Computed values

Ta<sub>3</sub>TiP<sub>4</sub> (C2) by SOGGA (remark: doubtful: it includes the strain energy of another functional's geometry) => energy relative to the composition-weighted average of TiP and TaP in their I41md forms -0.132 meV atom⁻¹
TaTiP<sub>2</sub> (Pc) by vdW-DF-C09 (remark: doubtful: it includes the strain energy of another functional's geometry) => energy relative to the composition-weighted average of TiP and TaP in their I41md forms -1.222 meV atom⁻¹